Simulation summary

orthorhombic Si₂GeO₆ (C222), +2% equibiaxial strain in (010), other strain components zero by HSE06@PBE -> calculated bandgap 6.38 eV
tetragonal AlRuBi₂O₆ (P4/mmm) by r²SCAN -> ΔH_f -1.47 eV atom⁻¹
tetragonal NbTaMgO₆ (P4̄2₁m) by PET-OMat-S (machine-learned potential) -> average volume per atom 11.8 Å³/atom
Sr2HfTiO6 (P4mm), +4.5% biaxial strain in the (001) plane by GGA-PBEsol -> average volume per atom 13.8 Å³/atom